CdTe (F-43m) at a substitutional Br doping level of 9.0×10²⁰ cm⁻³ (Te-site dopant fraction x = 6.25%), without spin-orbit coupling, r2SCAN+rVV10 cell size and shape kept as before doping, periodically spaced neutral dopants by DFT-r2SCAN (remark: the same calculation in HSE06 missed its lab check; the Fermi level is uncertain; the sampled k-points may miss some valleys) → Fermi level with the valence band maximum set to zero 2.247 eV, doping-induced increase in optical bandgap 1.174 eV